Simulation summary

Ca1 Sn1 Zn1 in P6₃/mmc | optB88-vdW | E_f -0.55 eV atom⁻¹
As1 Ge1 Mg1 O8 Sb1 in Cm | r2SCAN+rVV10 | E_f -1.71 eV atom⁻¹
Al1 Li1 O8 Se2 in C2/m | MS-PBEl | E_f -1.29 eV atom⁻¹
Cl6 Cs2 Hf1 in Fm-3m | DFT (PBEsol) | E_f -2.10 eV atom⁻¹